Computed values

* amorphous ZrO2 layer between (001)-oriented TiN electrodes with an additional 5.2 oxygen atoms per square nanometre, Zr atom (bonded to 7 O at 2.07 to 2.32 Å; 3.7 Å into the amorphous ZrO2 from the electrode's outer plane) in a stack: r2SCAN ΔSCF (remark: atoms' shifts narrowly missed their lab check; one small model of the interface; the oxide's binding energies are probably too high) ΔEB(Zr 3d) relative to ZrF4 vapor (solid referred to the Fermi level, vapor to the vacuum level) -9.17 eV